First-principles data

| formula | space group | case | theory | remark | result |
|---|---|---|---|---|---|
| AlGa$_{2}$Rh$_{4}$Y | #166 | neutral point defect Rh$_{\mathrm{Ga}}$, periodic cell with 32 atoms | DFT-HSE06 | - | DOS within ~0.4 eV of E$_{F}$ 0.254 states/eV per atom |
| NiB4O7 | Cmcm | - | PBE0-1/3 | doubtful | calculated maximum gap around the Fermi energy 7.124 eV |
| Pt$_{3}$NiCo$_{8}$W$_{4}$ | #139 | - | MACE-MPA-0 (machine-learned potential) | - | bulk modulus K 263 GPa |
| NiAs-type AlP | P63/mmc | Ti substituting for Al, 1 in 18 | DFT-r2SCAN | - | lattice constant a 3.587 Å; unit-cell parameter c 5.738 Å; doped-site bond distance d$_{avg}$, averaged over the 6 nearest neighbours 2.532 Å; relative variation of the volume per atom 0.354 % |
| Rh$_{3}$Ti | #221 | point defect Au$_{\mathrm{Rh}}$, sublattice concentration 1/24 | DFT-HSE06 | - | DOS within ~0.4 eV of E$_{F}$ 0.524 states/eV per atom |
| KP$_{2}$BiS$_{6}$ | #4 | neutral point defect V$_{\mathrm{Bi}}$, periodic cell with 40 atoms | DFT (LDA) | - | total spin moment m$_{s}$ of the cell 1 μB; largest local spin magnetic moment μ$_{spin}$ 0.411 μB |
| GaPt$_{8}$ | #139 | point defect Ir$_{\mathrm{Pt}}$ (next to 2 Ga and 10 Pt), sublattice concentration 1/24 | r2SCAN+SOC | doubtful: it includes the strain energy of another functional's geometry | substitution energy E$_{sub}$ 0.46 eV |
| Ti2Bi | I4/mmm | Pb substituting for Bi, 1 in 10 | DFT-r2SCAN | - | substitution energy E$_{sub}$ 0.37 eV |